Compound; Symmetry; Method; Result
LiCaTeI; P-3m1, #164; r2SCAN+rVV10; "mass density 3.95 g cm⁻³; ΔE vs. competing phases 32 meV atom⁻¹; cohesive energy of the solid 3.55 eV/atom"
NaHf₄Cu₂Si₄As₂Te₂Cl; I4/mmm, #139; r2SCAN+rVV10; "mass density 7.66 g cm⁻³; ΔE vs. competing phases 32 meV atom⁻¹; cohesive energy of the solid 5.09 eV/atom; DOS(E_F) 0.14 per eV per atom"